First-principles data

tetragonal CsNaCdTe2 (space group I-4m2) was studied in DFT-LDA, where its formation energy equals -0.82 eV/atom.